1. 3C-SiC, silver atom occupying a silicon lattice site (Ag_Si), 3C polytype, charge 0, spin 3/2, about Td symmetry, nucleus: Ag with 4 C at 2.14 Å, part of the defect and with the most spin: DD-PBE0 on HSE06 geometries (remark: transition-metal guests' couplings missed their lab check; the orbital term is left out, and may be large) anisotropic ¹⁰⁷Ag hyperfine constant b (A_∥ = a + 2b) 0.00 MHz
2. cassiterite (SnO2), silver atom occupying a tin lattice site (Ag_Sn), charge -1, spin 1, about D2h symmetry, nucleus: Ag with 6 O at 2.12 to 2.14 Å, part of the defect and with the most spin: PBEsol on HSE06 geometries (remark: transition-metal guests' couplings missed their lab check; the orbital term is left out, and may be large) anisotropic ¹⁰⁷Ag hyperfine constant b (A_∥ = a + 2b) 2.17 MHz
3. zinc-blende Si0.5Ge0.5, silver atom occupying a silicon lattice site (Ag_Si), an ordered alloy, charge +1, spin 1, about Cs symmetry, nucleus: Ag with 4 Ge at 2.52 to 2.58 Å, part of the defect, 2.52 Å from the atom with the most spin: DD-PBE0 on HSE06 geometries (remark: transition-metal guests' couplings missed their lab check; the orbital term is left out, and may be large) anisotropic ¹⁰⁷Ag hyperfine constant b (A_∥ = a + 2b) 6.34 MHz